Computed values

[HSE] BaLa2Te4 (Pnma): calculated least direct gap = 1.40 eV, calculated band gap with spin-orbit coupling = 1.20 eV, calculated least direct gap with spin-orbit coupling = 1.20 eV
[r²SCAN] Sm2OSeF2 (P6_3/m) (remark: 4f levels left out): calculated least direct gap = 3.23 eV
[HSE] LiNbO3-type MgSnO3: calculated least direct gap = 4.27 eV, calculated band gap with spin-orbit coupling = 4.14 eV, calculated least direct gap with spin-orbit coupling = 4.26 eV [expt.: MgSnO3 (phase not stated): optical gap = 3.38 eV (film, direct allowed, spray-deposited from 1:1 Mg:Sn solution, annealed at 500 C, Tauc plot)]
[HSE] K2ScPuO6 (Fm-3m): calculated least direct gap = 2.94 eV
[HSE] Ca8Zn4Ge5Si3O28 (P1): calculated least direct gap = 5.39 eV, calculated band gap with spin-orbit coupling = 5.32 eV
[HSE] Na3SbTe3 (P2_13): calculated least direct gap = 2.12 eV, calculated band gap with spin-orbit coupling = 1.88 eV, calculated least direct gap with spin-orbit coupling = 1.89 eV
[HSE] Ag3MnCl2F6 (C2/m): calculated least direct gap = 0.05 eV
[HSE] NaUSn2S6 (R3): calculated least direct gap = 1.13 eV